Q: What does transition-state theory on CCSD(T)//PBE0-D3(BJ) with Lindemann falloff give for the gas-phase reaction Al(dmap)(CH3)2 → Al(CH3N(CH2)CH2CH(CH3)O)(CH3) + CH4 (dmap: 1-dimethylamino-2-propoxide) (remark: the same calculation in ωB97M-V missed its lab check on main-group rates)?
A: The base-10 logarithm of the reaction rate constant in s⁻¹ at 300 °C in N$_{2}$ at 100 Pa is -10.0.

Task: estimate the ωB97M-V//r2SCAN+rVV10 result for the reaction C3H9Si* + H2 → C3H10Si + H* at a full inhibitor layer of (dimethylamino)trimethylsilane (bound by SiMe3(NMe2) + H* → SiC3H9* + C2H7N; 2.7 per nm²) on amorphous WO$_{3}$ with 4.1 OH/nm² (model of the native oxide on W) (simulation cell cross-section 1.46 nm²) (remark: r2SCAN+rVV10 missed its lab check on layers' densities and losses; a higher saddle may lie on the way; one patch of a glass that a learned potential made).
Answer: activation energy E$_{a}$ referenced to the adsorbed state 2.33 eV and ΔE‡ relative to the separated reactants 2.23 eV

Q: What does HSE06-D3(BJ)//r2SCAN+rVV10 give for the reaction Ga(CH3CN)* + CH3CN(g) → Ga(CH3CN)2* at a top Ga atom (originally bonded to 3 F and 2 O) on fluorinated β-Ga$_{2}$O$_{3}$(010) with 11.6×10¹⁴ F/cm² (1.37 nm^2 surface supercell) (remark: not checked against measurements; a state may be metastable; the surface is metastable, as it has a lower form)?
A: The ΔE of ligand uptake is -0.33 eV.

Q: What does PBE0-D3(BJ)//ωB97X-D3(BJ) give for the gas-phase dissociative electron attachment e⁻ + ZrCl(NH2)2 → Zr(NH2)2 + Cl⁻ (remark: not checked against measurements; a ground state's spin is unsure)?
A: The thermodynamic energy threshold E$_{thr}$ at 0 K is 1.96 eV.

Task: estimate the LDA result for Y- and Ta-codoped o-ZrO$_{2}$ (Pca2₁), Y at 6.25% and Ta at 6.25% of the cation sublattice (zero stress, single Zr$_{28}$Y$_{2}$Ta$_{2}$O$_{64}$ SQS, homogeneous polarization switching via the tetragonal phase) (remark: the same calculation in r2SCAN+rVV10 missed its lab check; real films switch at far lower fields).
Answer: homogeneous-switching coercive field from the path's steepest slope, forward 9.9 MV/cm and E$_{c}$ (intrinsic, max. path slope, backward) 10.0 MV/cm

Q: What does RPBE on rescaled rev-vdW-DF2 geometries give for a substitutional N impurity at a lattice site 2.3 Å beneath the (10$\bar{1}$1) surface of Ru (off-site relaxation of N) (remark: the same calculation in rev-vdW-DF2 missed its lab check on pure metals)?
A: The substitutional incorporation energy (N source: gaseous NH$_{3}$ minus 3/2 H$_{2}$, Ru sink: crystalline Ru) is 3.91 eV and the E$_{seg}$ (vs. equivalent site 4.4 Å deep, negative when this site is preferred) is -0.39 eV.

Q: What does r2SCAN give for an In atom (bonded to 5 O; 3.15 Å from the defect) at interstitial H (charge -1; as H on metal; nearest metals Ga at 1.5 Å, In at 2.3 Å, In at 2.9 Å, In at 3.1 Å and In at 3.3 Å) in amorphous oxide with a metal composition of In:Ga:Zn = 2:1:1 (remark: such values missed their lab check, which had only other elements; a learned potential made the glass; usually not the lowest form at this charge; includes a lasting rearrangement of the glass)?
A: The ¹¹⁵In nuclear quadrupole coupling constant (C_Q) is -361 MHz and the quadrupolar asymmetry is 0.74.

Q: What does RPBE//rev-vdW-DF2 give for the reaction Ni(iPr-amd)2* + H* → Ni(iPr-amd)* + HiPr-amd* on Al/Ni-terminated NiAl(110) (HiPr-amd: N,N'-diisopropylacetamidine, iPr-amd: N,N'-diisopropylacetamidinate) (remark: the saddle is only one stage's, and another may be higher; DFT didn't follow the whole path)?
A: The transition-state energy relative to the separately adsorbed reactants is 0.60 eV.

Task: estimate the r2SCAN+rVV10//rev-vdW-DF2 result for SiBr$_{2}$CH$_{3}$ on the Si-terminated (111) surface of C54-phase TiSi$_{2}$ (remark: the same calculation in rev-vdW-DF2 missed its lab check).
Answer: formation energy (gas-phase reference states: CH$_{4}$, SiH$_{4}$, HBr, H$_{2}$) -2.26 eV

Task: estimate the rev-vdW-DF2//r2SCAN+rVV10 result for the reaction Mo(MeCp)(CO)2(NO) → C8H6MoNO3* + H* (by C-H scission; Mo(MeCp)(CO)2(NO) = dicarbonyl(methylcyclopentadienyl)(nitrosyl)molybdenum) on bare Cu(111) surface (simulation cell cross-section 0.88 nm²) (remark: r2SCAN+rVV10 missed its lab check on barriers; a lower path may exist).
Answer: activation energy E$_{a}$ referenced to the adsorbed state 1.56 eV and ΔE‡ relative to the separated reactants 0.82 eV

Task: estimate the ωB97M-V/SMD//B3LYP-D4 result for aqueous Si-F bond hydrolysis in the halogen-etched Si model cluster Si(SiH$_{3}$)$_{3}$-F (pure water, 6 explicit water molecules added, via the associative pathway) (remark: this method missed its lab check; no saddle was found, so a constrained structure stands in for it).
Answer: relative Gibbs energy of TS1 (Si-O formation, 25 °C, separated reactants taken as zero) 28.3 kJ mol⁻¹

Q: What does binary-encounter-Bethe (BEB) theory on Hartree-Fock orbitals with an ωB97M-V threshold give for gaseous SnMe2(SiH3) (name: dimethyl(silyl)tin) (remark: not checked against measurements)?
A: The Maxwellian electron-impact ionization rate coefficient at T$_{e}$ = 2 eV is 9.3e-16 m³/s, the Maxwellian electron-impact ionization rate coefficient at T$_{e}$ = 3 eV is 5.4e-15 m³/s, the Maxwellian electron-impact ionization rate coefficient at T$_{e}$ = 5 eV is 2.8e-14 m³/s and the Maxwellian electron-impact ionization rate coefficient at T$_{e}$ = 10 eV is 1.2e-13 m³/s.